DFT results

crystal	symmetry	case	method	result	experiment
hexagonal CdS(10-10) surface	P63mc, no. 186	7.3 Å thick film	GGA-PBEsol	ionisation energy 5.9 eV	CdS (phase not stated): ionisation energy = 7.26 eV (photothreshold)
TeO2	P43212	(101) surface, 8.1 Å film	GGA-PBEsol	ionisation energy 6.0 eV	-
trigonal As3BGaIn(11-20) surface	P3m1, no. 156	7.9 Å thick film	LDA	ionisation energy 5.0 eV	-
orthorhombic S4SnTi(110) surface	Imma, no. 74	7.5 Å thick film	GGA-PBEsol	mean nearest-neighbour (NN) spacing 2.382 Å; separation of the film's two opposite outermost atomic planes 5.690 Å; shortest nearest-neighbor distance 2.313 Å	-
Ta	Pm-3n	(001) surface, 3.3 Å film	GGA-PBEsol	work function 4.4 eV	Ta (Im-3m): work function = 4.15 eV (single crystal, (001) face)
ThCr2Si2-type As2BaRu2	-	point defect Si(As), 1/10 substitution	PET-OMAD-S (machine-learned potential)	substitutional energy 0.1 eV	-
L12 TaCo3	Pm-3m	(111) surface, 6.2 Å film	GGA-PBEsol	specific surface energy 3.1 J/m2	-
monoclinic PtS3Se3Sn2	Cm, no. 8	-	r²SCAN+rVV10	computed minimum vertical band gap 1.433 eV	-